Calculated properties

formula & case & method & remark & ⟨ICOHP⟩ of intact Ga–N back bonds, before modification, surface Ga sites taking up 1 added Br [eV] & mean ICOHP per intact Ga–N back bond in the modified surface, surface Ga carrying 1 added Br [eV] \\
\hline
initially clean GaN(10-10) with 9.1 adsorbed HBr molecules per nm² & 0.99 nm² cell & r²SCAN+rVV10 & a rebuilt layer, which a real surface needn't reach; from a provisional projection & -6.36 & -5.64 \\